Simulation summary

tetragonal Fe₅PtPdNi₃ (space group #99), (110)-oriented surface, 3.7 Å film | DFT-PBEsol | mean distance to the nearest neighbour: 2.419 Å | distance between the film's outermost nuclei: 1.931 Å | shortest distance between two atoms: 2.347 Å
tetragonal GdNi₄As₂ (space group #136), (100)-oriented surface, 10.8 Å film | DFT-PBEsol | mean distance to the nearest neighbour: 2.403 Å | distance between the film's outermost nuclei: 10.47 Å | shortest distance between two atoms: 2.245 Å
Ni₄Au₂Si₇, thin film exposing the (001) face, about 8 Å thick, with Pt for the outermost Ni | DFT-PBEsol | mean distance to the nearest neighbour: 2.336 Å | height between the outermost atoms: 6.279 Å | distance from a replaced site to the nearest atom of the rest of the film: 2.322 Å
cubic HfNbMn₂ (space group #225), (110)-oriented surface, 8.7 Å film | DFT-PBEsol | mean distance to the nearest neighbour: 2.566 Å | distance between the film's outermost nuclei: 6.845 Å | shortest distance between two atoms: 2.527 Å
rhombohedral Sc₄Co₂Au (space group #166), (0001)-oriented surface, 7.1 Å film | DFT-r2SCAN | mean distance to the nearest neighbour: 2.729 Å | distance between the film's outermost nuclei: 5.611 Å | shortest distance between two atoms: 2.674 Å
orthorhombic YbPtGe (space group #62), (001)-oriented surface, 14.9 Å film | DFT-r2SCAN | mean distance to the nearest neighbour: 2.667 Å | distance between the film's outermost nuclei: 13.95 Å | shortest distance between two atoms: 2.459 Å
orthorhombic Ti₆TaIn₅ (space group #65), (010)-oriented surface, 19.7 Å film | DFT-r2SCAN | mean distance to the nearest neighbour: 2.869 Å | distance between the film's outermost nuclei: 17.87 Å | shortest distance between two atoms: 2.716 Å
PbS (space group P63/mmc), (11-20) surface, 8.1 Å film | DFT-r2SCAN | mean distance to the nearest neighbour: 2.761 Å | distance between the film's outermost nuclei: 6.076 Å | shortest distance between two atoms: 2.750 Å
Lu₂Ni₂In, thin film exposing the (100) face, about 7 Å thick, with La for the outermost Lu | DFT-PBEsol | mean distance to the nearest neighbour: 2.598 Å | height between the outermost atoms: 6.441 Å | distance from a replaced site to the nearest atom of the rest of the film: 2.754 Å
rhombohedral Pt₂Au₃ (space group #166), (101̄1)-oriented surface, 9.8 Å film | DFT-r2SCAN | mean distance to the nearest neighbour: 2.750 Å | distance between the film's outermost nuclei: 8.438 Å | shortest distance between two atoms: 2.656 Å
Ru2RhAl3 (space group P-3m1), (10-10) surface, 7.3 Å film | DFT-r2SCAN | mean distance to the nearest neighbour: 2.514 Å | distance between the film's outermost nuclei: 5.924 Å | shortest distance between two atoms: 2.493 Å
orthorhombic CoPTe (space group #29), (010)-oriented surface, 11.6 Å film | DFT-r2SCAN | mean distance to the nearest neighbour: 2.327 Å | distance between the film's outermost nuclei: 10.30 Å | shortest distance between two atoms: 2.197 Å
Na3LuCl6 (space group R-3), (10-10) surface, 8.1 Å film | DFT-PBEsol | mean distance to the nearest neighbour: 2.594 Å | distance between the film's outermost nuclei: 7.384 Å | shortest distance between two atoms: 2.457 Å
cubic Cs₂AgRhF₆ (space group #225), (110)-oriented surface, 6.2 Å film | DFT-HSE06 | mean distance to the nearest neighbour: 2.199 Å | distance between the film's outermost nuclei: 5.486 Å | shortest distance between two atoms: 1.940 Å
rhombohedral HfZrCu₆ (space group #148), (112̄0)-oriented surface, 7.4 Å film | DFT-r2SCAN | mean distance to the nearest neighbour: 2.475 Å | distance between the film's outermost nuclei: 6.121 Å | shortest distance between two atoms: 2.397 Å
UFe4Sn2 (space group P42/mnm), (100) surface, 10.6 Å film | DFT-PBEsol (remark: doubtful) | mean distance to the nearest neighbour: 2.286 Å | distance between the film's outermost nuclei: 10.42 Å | shortest distance between two atoms: 2.072 Å